Computed values

r²SCAN with HSE06 band edges predicts that a fluorine-for-oxygen substitution in Sr2MgTeO6 (space group C2/m) (lattice site 8j, frac. coords. 0.02 0.26 0.28, grown under conditions where the defect forms most readily) (remark: further charges may be stable) has a formation energy with the Fermi level at midgap of 0.68 eV.

DFT-r2SCAN gives a neutral strontium-site vacancy in Sr13Al6Si8O (space group C2/m) (lattice site 2a (0 0 0), μ_Sr at the Sr-rich limit) an unrelaxed E_form of 3.99 eV.

DFT-HSE06 predicts that Mg on Y's site in Y4Al2O9 (space group P21/c) (site 4e at 0.34 0.13 0.94) has an E(2+/+) - E_VBM of 0.83 eV, an E_CBM - E(2+/+) of 5.21 eV, an E(+/-) - E_VBM of 1.30 eV and an E_CBM - E(+/-) of 4.74 eV.

DFT-HSE06 predicts that a statistically disordered mixed crystal of MgSi0.5Ge0.5P2 (space group I-42d) has a calculated Eg of 2.04 eV.

DFT-r2SCAN gives the Nb5Si3 (112) surface (space group I4/mcm) (outermost layer half a plane of Nb, subsurface Nb) an isotropic part of the surface stress tensor (positive for tension) of 1.7 N/m.

r²SCAN with HSE06 band edges gives a substitutional indium impurity in type-II clathrate Ge (96g site at (0.07, 0.07, 0.37), under growth conditions most favorable to the defect) a formation energy at the VBM for charge state +3 of 1.84 eV, a formation energy at the VBM for charge state +2 of 1.28 eV, a formation energy at the VBM for charge state 0 of 1.19 eV and a formation energy at the VBM for charge state -1 of 1.80 eV.

r²SCAN+rVV10 gives the ZnBeTe2 (101) surface (space group I-42d) (outermost layer half a plane of Te, subsurface Zn, from the bulk band edges) a CBM depth below vacuum of 3.57 eV.

DFT-r2SCAN predicts that the ScRhZn4 (110) surface (space group F-43m) (outermost layer ScRhZn2, subsurface 2 Zn and, on the other side, outermost layer 2 Zn, subsurface ScRhZn2) has a mean E_surf of 1.66 J/m^2 and an azimuthally averaged mean surface stress (tensile > 0) of 1.4 N/m.

r²SCAN with HSE06 band edges predicts that a silicon-on-titanium antisite defect in fresnoite (Ba2TiSi2O8) (at the allowed chemical potentials that minimize its formation energy) (remark: further charges may be stable) has a formation energy at the VBM for charge state 0 of 1.16 eV.

DFT-HSE06 predicts that a phosphorus-for-silicon substitution in 24R-SiC (3a site at (0, 0, 0.46)) has an E(+/0) - E_VBM of 2.54 eV and an E_CBM - E(+/0) of 0.07 eV. In experiments on SiC (4H, P63mc), the defect level below the conduction band is 93 meV, or 0.093 eV (for P, donor, deeper of two levels) and the defect level below the conduction band is 54 meV, or 0.054 eV (for P, donor, shallower of two levels).

r²SCAN+rVV10 with HSE06 band edges predicts that C on Sb's site in BaAgSb (space group P63/mmc) has an E(0/-) - E_VBM of 0.01 eV and an E_CBM - E(0/-) of 0.50 eV.

DFT-r2SCAN gives a statistically disordered mixed crystal of Cu0.733Pd0.267RhO2 (space group R-3m) a volume per atom of 11.8 A^3/atom.

r²SCAN with HSE06 band edges predicts that interstitial hydrogen in Gd2S3-type Y2O3 has an E(+/-) - E_VBM of 3.28 eV and an E_CBM - E(+/-) of 1.00 eV.

r²SCAN+U predicts that the (100) surface of Cs2NaMnF6 (space group C2/m) (ending in Cs over F and Cs) has a γ_surf of 0.30 J/m^2.

DFT-r2SCAN predicts that the L21 Ni2HfAl (110) surface (outermost layer Ni2HfAl, subsurface Ni2HfAl) has a Ni surface-atom displacement along the outward normal, referenced to the slab center of -0.14 Å, a Hf surface-atom displacement along the outward normal, referenced to the slab center of 0.12 Å and an Al surface-atom displacement along the outward normal, referenced to the slab center of -0.03 Å.

DFT-r2SCAN predicts that the Gd5Ru2 (001) surface (space group C2/c) (outermost layer GdRu, subsurface Gd) has a Gd surface-atom displacement along the outward normal, referenced to the slab center of -0.07 Å and a Ru surface-atom displacement along the outward normal, referenced to the slab center of -0.34 Å.

r²SCAN+rVV10 predicts that the In2Te3 (001) surface (space group Cc) (outermost layer half a plane of In, subsurface Te and, on the other side, outermost layer half a plane of In, subsurface 2 Te) has a mean E_surf of 0.56 J/m^2 and an azimuthally averaged mean surface stress (tensile > 0) of 0.4 N/m.

DFT-r2SCAN predicts that Al17O21N3 (space group P1) has a convex hull distance ΔE_hull of 52 meV/atom, a cohesive energy of the solid of 6.31 eV per atom and a crystal density of 3.70 g/cm³.

DFT-r2SCAN predicts that the Cu3POSe3 (110) surface (space group Cm) (outermost layer half a plane of Se, subsurface Cu) has an electron work function of 5.17 eV.

r²SCAN with HSE06 band edges predicts that Cu vacancy in CuHg2GaS4 (space group I-4) has an E(0/-) - E_VBM of 0.02 eV and an E_CBM - E(0/-) of 0.95 eV.

DFT-r2SCAN predicts that Mg2V2O7 (space group P-1) has a formation energy per atom of -2.77 eV per atom. In the lab, it shows a formation enthalpy of -2835.9 kJ/mol (triclinic, 298 K).

r²SCAN with HSE06 band edges predicts that a copper-on-cadmium antisite defect in stannite Cu2CdSnSe4 (at the allowed chemical potentials that minimize its formation energy) has a formation energy with the Fermi level at midgap of 0.35 eV.

DFT-HSE06 gives the monoclinic ScOF (100) surface (space group P2_1/c) (outermost layer F, subsurface Sc, from the bulk band edges) a CBM depth below vacuum of 2.25 eV.

r²SCAN with HSE06 band edges gives a vanadium-for-magnesium substitution in SrMgGe (space group Pnma) an E(+/0) - E_VBM of 0.00 eV, an E_CBM - E(+/0) of 0.39 eV, an E(0/-) - E_VBM of 0.38 eV and an E_CBM - E(0/-) of 0.01 eV.